trigonal Pb3Hf2SnO9 (space group P3m1, #156), Sb on the Pb site (site 3 of 3), 1 out of 9 by r2SCAN+rVV10 -> energy of substitution 2.60 eV